Crystal; Symmetry; Case; Theory; Surface energy per unit area [J/m^2]; observed
wurtzite MgO; P63mc; (10-10)-oriented surface, 5.7 Å film; SevenNet-l3i5 (machine-learned potential); 1.19; MgO (Fm-3m): mean surface energy 1 J/m² (298 K)
ThRu2Ge2; I4/mmm; (100) surface, 6.4 Å film; DFT-PBEsol; 2.11; -